crystal; symmetry; case; functional; remark; direction-averaged hole mass m_h (harmonic mean) [m_0]
GeC4Si3; P3m1, trigonal; at 20 gigapascals; revPBE; -; 0.656
yttrium scandium indium nitride (YSc2In2N5); Imm2, orthorhombic; -; GGA-PBEsol; doubtful; 0.461